Crystal  Space group  Method  Result  observed
BaFeSi3O9  Cc, no. 9  r2SCAN+U  density 3.79 g/cm³  -
TaSiSb  P4/nmm  r²SCAN  density 10.06 g/cm³; energy above competing phases 71 meV/atom; cohesive energy 5.34 eV/atom; states at Fermi level 0.20 per eV per atom  -
Ru2HfGa  R-3m, no. 166  r²SCAN  density 12.31 g/cm³; cohesive energy 6.09 eV/atom; states at Fermi level 0.484 per eV per atom  -
CrTi2O6  Cmmm, no. 65  r²SCAN  density 4.44 g/cm³; energy above competing phases 37 meV/atom; cohesive energy 6.23 eV/atom; states at Fermi level 0.14 per eV per atom  -
palladium monosilicide  I4/mmm, no. 139  r²SCAN  density 5.66 g/cm³; cohesive energy 4.58 eV/atom; states at Fermi level 0.506 per eV per atom  PdSi (MnP type, Pnma): density 7.693 g/cm³ (X-ray density)
BaRu4P3  P4/mmm  r²SCAN  density 7.49 g/cm³; energy above competing phases 82 meV/atom; cohesive energy 5.44 eV/atom; states at Fermi level 0.67 per eV per atom  -
Sc3Fe5Co  P-3m1, no. 164  r²SCAN  density 6.02 g/cm³; energy above competing phases -5 meV/atom; cohesive energy 4.69 eV/atom; states at Fermi level 0.25 per eV per atom  -
Al3SbP2  I-4m2  r2SCAN+rVV10  density 3.18 g/cm³; energy above competing phases 63 meV/atom; cohesive energy 4.03 eV/atom  -
KAgHfTe2S  Pnma, no. 62  r²SCAN  density 6.05 g/cm³; energy above competing phases -7 meV/atom; cohesive energy 4.05 eV/atom  -
Co3Zn2Ga3  C2/m, no. 12  r2SCAN+rVV10  density 8.82 g/cm³; energy above competing phases 116 meV/atom; cohesive energy 3.48 eV/atom; states at Fermi level 0.37 per eV per atom  -
β-manganese pyrovanadate  -  r2SCAN+U  density 3.84 g/cm³; energy above competing phases -16 meV/atom  density 3.8 g/cm³ (thortveitite type, X-ray)
dititanium carbide  R-3m, no. 166  r²SCAN  density 4.52 g/cm³; energy above competing phases 20 meV/atom; cohesive energy 6.39 eV/atom; states at Fermi level 0.67 per eV per atom  -
W5ReSi12  P2/m, no. 10  r²SCAN  density 9.97 g/cm³; energy above competing phases 24 meV/atom; cohesive energy 6.04 eV/atom; states at Fermi level 0.17 per eV per atom  -
NaYZrSbBr  I4/mmm, no. 139  r²SCAN  density 5.05 g/cm³; energy above competing phases 112 meV/atom; states at Fermi level 0.47 per eV per atom  -
LiIn4Al3As6Te2  P-4m2, no. 115  r2SCAN+rVV10  density 4.83 g/cm³; energy above competing phases 27 meV/atom; cohesive energy 3.45 eV/atom  -
Al5GeSe4  P-3m1, no. 164  r²SCAN  density 3.41 g/cm³; energy above competing phases 114 meV/atom; cohesive energy 3.80 eV/atom; states at Fermi level 0.07 per eV per atom  -